{"formula": "La2Si", "sg": "C2/m", "xc": "r2SCAN", "magnetic moment [μB/atom]": 0.00}
{"formula": "RbK2LaI6", "sg": "R3", "xc": "r²SCAN+rVV10", "V/N [Å^3/atom]": 49.3}
{"formula": "Sr5Ga2Ge", "sg": "I4/mcm", "xc": "r2SCAN", "free-carrier plasma frequency [eV]": 1.74, "RMS Fermi velocity [×10⁵ m/s]": 2.84, "ρλ [×10⁻¹⁶ Ω m²]": 53.4, "lowest plasma frequency ωp [eV]": 1.05, "highest plasma frequency ωp in any direction [eV]": 2.00, "resistivity–mean free path product along the best axis [×10⁻¹⁶ Ω m²]": 41.9}
{"formula": "Ba3GeAs4", "sg": "Pnma", "xc": "r²SCAN+rVV10", "shear modulus μ [GPa]": 23.6, "Young's modulus [GPa]": 58.6, "Poisson ratio": 0.24, "calculated density [g/cm³]": 5.39, "bulk modulus (K) [GPa]": 38.0, "universal anisotropic index": 0.28}
{"formula": "Tl2HgNp3O12", "sg": "C2/m", "xc": "r2SCAN", "net spin moment with SOC [μB per formula unit]": 0.95}
{"formula": "Mg2SeBr2", "sg": "R-3m", "xc": "r²SCAN+rVV10", "11 component of the elastic stiffness tensor in Voigt notation [GPa]": 85.4, "12 component of the elastic stiffness tensor in Voigt notation [GPa]": 22.3, "13 component of the elastic stiffness tensor in Voigt notation [GPa]": 9.9, "33 component of the elastic stiffness tensor in Voigt notation [GPa]": 34.1, "44 component of the elastic stiffness tensor in Voigt notation [GPa]": 8.5, "14 component of the elastic stiffness tensor in Voigt notation [GPa]": -1.5}
{"formula": "Ba2Zn2Bi3", "sg": "Cmcm", "xc": "r²SCAN+rVV10", "free-carrier plasma frequency [eV]": 3.08, "RMS Fermi velocity [×10⁵ m/s]": 7.03, "ρλ [×10⁻¹⁶ Ω m²]": 40.5, "lowest plasma frequency ωp [eV]": 0.73, "highest plasma frequency ωp in any direction [eV]": 3.81, "resistivity–mean free path product along the best axis [×10⁻¹⁶ Ω m²]": 25.8}
{"formula": "Li5Si2As4", "sg": "C2/m", "xc": "r2SCAN", "imaginary part of the interband dielectric function at 3 eV": 7.2, "imaginary part of the interband dielectric function at 5 eV": 11}
{"formula": "Mg12RhZn6", "sg": "R-3", "xc": "r2SCAN", "optical reflectivity R at 450 nm [%]": 78, "optical reflectivity R at 550 nm [%]": 78, "optical reflectivity R at 633 nm [%]": 78, "optical reflectivity R at 650 nm [%]": 78}
{"formula": "KV4O8", "sg": "C2/m", "xc": "r²SCAN+U", "bulk modulus [GPa]": 146}
{"formula": "CaMoB4", "sg": "P6/mmm", "xc": "r2SCAN", "optical absorption per unit volume of a small spherical particle in water between 400 and 700 nm [μm²/μm³]": 14, "optical absorption per unit volume of a small spherical particle in water between 700 and 1350 nm [μm²/μm³]": 7.0}
{"formula": "CaTi(PO4)2", "sg": "P-3m1", "xc": "r2SCAN", "calculated bandgap energy [eV]": 2.55}